DFT results

HSE06 hybrid DFT gives interstitial H near the interface of SiO2 on relaxed Si0.75Ge0.25(001) (5.8 Å into the amorphous SiO2 from interface 2, bonded to 1 O at charge +1, bonded to 1 Si at charge -1) (remark: one site in one model; one charge is only metastable; its depth differs with its charge; this method missed its lab check; includes rebonding) a configuration-coordinate difference ΔQ between the 0 and -1 charge states of 8.1 amu^½ Å.